Task: estimate the rev-vdW-DF2 result for an ordered monolayer of the phosphonic acid C18H39O3P (R-PO(OH)2 → RPO3H* + H*, R = octadecyl, H* on a surface anion) on bare (1-102)-oriented α-Al2O3 substrate (4.11 molecules per nm², 1 per cell).
Answer: number of gauche defects in the chains 0 per cell, average number of molecule–surface bonds 2 per molecule and average O(molecule)–Al(surface) bond distance 1.85 Å

Task: estimate the rev-vdW-DF2 result for an ordered monolayer of the carboxylic acid C12H24O2 (R-COOH → RCOO* + ½ H2, R = undecyl) on bare Ni(111) (5.5 molecules per nm², 2 per cell).
Answer: number of gauche defects in the chains 0 per cell, average number of molecule–surface bonds 2 per molecule and average O(molecule)–Ni(surface) bond distance 1.95 Å

Q: What does rev-vdW-DF2 give for an ordered monolayer of the alcohol C10H5F17O (R-OH → RO* + ½ H2, R = 1H,1H,2H,2H-perfluorodecyl) on pristine (111) facet of Pt (3 molecules per nm², 1 per cell)?
A: The number of gauche defects in the chains is 0 per cell, the average number of molecule–surface bonds is 1 per molecule and the O_ads–Pt_surf bond distance is 2.00 Å.

Q: What does rev-vdW-DF2 give for an ordered monolayer of the thiol C11H24S (R-SH → RS* + ½ H2, R = undecyl) on pristine (111) facet of Al (4.15 molecules per nm², 2 per cell)?
A: The number of gauche defects in the chains is 0 per cell, the average number of molecule–surface bonds is 2 per molecule and the average S(molecule)–Al(surface) bond distance is 2.46 Å.

Task: estimate the rev-vdW-DF2 result for an ordered monolayer of the silanetriol C18H40O3Si (O-H* + R-Si(OH)3 → O-Si(OH)2R* + H2O, R = octadecyl) on m-ZrO2(-111) (hydroxylated, 4.5 bridging OH per nm²) (2.25 molecules per nm², 1 per cell) (remark: the silanes aren't cross-linked; protons moved, so the layer isn't quite the equation's product; includes a rearrangement of the surface).
Answer: number of gauche defects in the chains 0 per cell, average number of molecule–surface bonds 3 per molecule, Si_ads–O_surf bond distance 1.64 Å and average O(molecule)–Zr(surface) bond distance 2.56 Å

Task: estimate the rev-vdW-DF2 result for an ordered monolayer of the phosphonic acid C10H6F17O3P (R-PO(OH)2 → RPO3H* + H*, R = 1H,1H,2H,2H-perfluorodecyl, H* on a surface anion) on bare rutile GeO2(110) (2.24 molecules per nm², 2 per cell) (remark: sensitive to the slab's thickness; protons moved, so the layer isn't quite the equation's product).
Answer: number of gauche defects in the chains 0 per cell, average number of molecule–surface bonds 2 per molecule and average O(molecule)–Ge(surface) bond distance 1.93 Å

Q: What does rev-vdW-DF2 give for an ordered monolayer of the carboxylic acid C13H26O2 (R-COOH → RCOO* + H*, R = dodecyl, H* on a surface anion) on bare tetragonal SrTiO3(001), SrO-ended (3.3 molecules per nm², 1 per cell)?
A: The number of gauche defects in the chains is 0 per cell, the average number of molecule–surface bonds is 4 per molecule and the average O(molecule)–Sr(surface) bond distance is 2.68 Å.

Q: What does rev-vdW-DF2 give for an ordered monolayer of the thiol C4H10S (R-SH → RS* + ½ H2, R = butyl) on adsorbate-free θ-phase TaN(0001) with Ta as the top layer (4.48 molecules per nm², 1 per cell)?
A: The number of gauche defects in the chains is 0 per cell, the average number of molecule–surface bonds is 3 per molecule and the average S(molecule)–Ta(surface) bond distance is 2.55 Å.